First-principles data

Crystal  Case  Theory  Remark  Result
H/Si(100)-(2×1) with H-Si-Si-H dimers  etch step (*Si)2(*SiH)SiH + HCl(g) → (*Si)2SiHCl + *SiH2 (HCl breaking the Si-Si dimer bond; doped with As; As in place of a subsurface Si, two bonds from the site), simulation cell of 1.18 nm²  transition-state theory on rev-vdW-DF2//r2SCAN+rVV10  r2SCAN+rVV10 missed its lab check on barriers; a state is metallic, and so sensitive to the k-mesh; for very heavy doping, and the dopant's effect is uncertain by about 0.1 eV  log10 of the reaction rate per free site in s⁻¹ from the gas phase at 1 Torr and 25 °C -10.8; log10 of the reaction rate per free site in s⁻¹ from the gas phase at 1 Torr and 250 °C -4.4; log10 of the reaction rate per free site in s⁻¹ from the gas phase at 1 Torr and 600 °C -0.9; decadic logarithm of the barrier-crossing rate constant in s⁻¹ from the adsorbed state at 25 °C -4.0
OH-terminated amorphous SiO2 (4.1 OH nm⁻²)  etch step (*O)SiF3 + CH2F2(g) → *OCH2F + SiF4(g) (CH2F2 breaking the last Si-O back bond; once the site has reacted with 2 HF), Si site with initial Si-F bond lengths of 1.56, 1.57 and 1.57 Å and Si-O of 1.60 Å, cleavage of the 1.60 Å bond, 1.45 nm² surface cell  transition-state theory on RPBE//r2SCAN+rVV10  r2SCAN+rVV10 missed its lab check on barriers; one patch of a glass that a learned potential made; one site of one small amorphous model; the surface is metastable, as it has a lower form  log10 of the reaction rate per free site in s⁻¹ from the gas phase at 1 Torr and 25 °C -40.3; log10 of the reaction rate per free site in s⁻¹ from the gas phase at 1 Torr and 250 °C -22.5; log10 of the reaction rate per free site in s⁻¹ from the gas phase at 1 Torr and 600 °C -12.8
Si0.5Ge0.5(100)-(2×1) with its dimer atoms each bearing one F  etch step (*Ge)2GeF2 + HF(g) → (*Ge)GeF3 + *GeH (HF breaking the Ge-Ge back bond; once the site has reacted with 1 F2), surface area of 1.22 nm² per cell  transition-state theory on HSE06-D3(BJ)//r2SCAN+rVV10  r2SCAN+rVV10 missed its lab check on barriers; one random arrangement of the alloy  log10 of the reaction rate per free site (s⁻¹) from the gas at 1 Torr and 25 °C -22.2; log10 of the reaction rate per free site (s⁻¹) from the gas at 1 Torr and 250 °C -11.4; log10 of the reaction rate per free site (s⁻¹) from the gas at 1 Torr and 600 °C -5.6; common logarithm of the elementary-step rate constant in s⁻¹ at 25 °C, referenced to the adsorbed state -18.9; common logarithm of the elementary-step rate constant in s⁻¹ at 250 °C, referenced to the adsorbed state -5.3; common logarithm of the elementary-step rate constant in s⁻¹ at 600 °C, referenced to the adsorbed state 1.9
adsorbate-free β-Si3N4(0001)  etch step CF4(g) → CF2 (on 1 N) + 2 F (each on 1 Si) (CF4 breaking its C-F bond), surface area of 1.50 nm² per cell  transition-state theory on HSE06-D3(BJ)//r2SCAN+rVV10  not checked against measurements; the surface is metastable, as it has a lower form  log10 of the reaction rate per free site (s⁻¹) from the gas at 1 Torr and 25 °C -9.3; log10 of the reaction rate per free site (s⁻¹) from the gas at 1 Torr and 250 °C -4.1; log10 of the reaction rate per free site (s⁻¹) from the gas at 1 Torr and 600 °C -1.1; common logarithm of the elementary-step rate constant in s⁻¹ at 25 °C, referenced to the adsorbed state -2.2; common logarithm of the elementary-step rate constant in s⁻¹ at 250 °C, referenced to the adsorbed state 4.5; common logarithm of the elementary-step rate constant in s⁻¹ at 600 °C, referenced to the adsorbed state 8.2